Simulation summary

compound & space group & theory & result \\
\hline
MgPt2In & Pmm2 & DFT (r2SCAN) & shortest Mg–Pt bond length 2.77 Å; shortest Pt–In bond length 2.80 Å \\
Y3Cu6Sn5 & Immm & DFT (r2SCAN) & real part of the dielectric function at 633 nm 0.25; optical dielectric constant (imaginary part, 633 nm) 21 \\
V3Br8 & R-3m & DFT (r2SCAN) & mean V spin magnetic moment including the spin polarization it induces 2.33 Bohr magnetons \\
LaFe2Ga2C & P4/mmm & DFT (r2SCAN) & Néel temperature 542 K; TMF 845 K; Curie–Weiss temperature 612 K; bandwidth of the spin-wave dispersion 446 meV; highest magnon speed 27 km s⁻¹ \\
Rb2TiCl4F2 & C2/m & r²SCAN+rVV10 & electron occupation of the 2p subshell per fluorine atom 5.5; occupied F 2p band centre relative to the VBM -3.48 eV \\
Ta5Nb4Al & C2/m & DFT (r2SCAN) & reflectivity (450 nm) 50 %; reflectivity (550 nm) 59 %; reflectivity (633 nm) 66 %; reflectivity (650 nm) 67 % \\
Rb3U2O7 & Cmcm & r²SCAN+U & energy separation between the spin-up and spin-down valence band maxima 0.86 eV; spin splitting between the conduction band edges 0.04 eV \\
Y2Zn2Te & R-3m & DFT (r2SCAN) & unscreened Drude plasma frequency ħω_p 3.26 eV; lowest unscreened intraband plasma energy over electric-field directions 2.63 eV; first (lowest) plasmon energy 14.11 eV; solar-weighted absorptance of an optically thick sample 51 %; T_vis of a 10 nm film 53 %; hyperbolic bandwidth 0.00 eV \\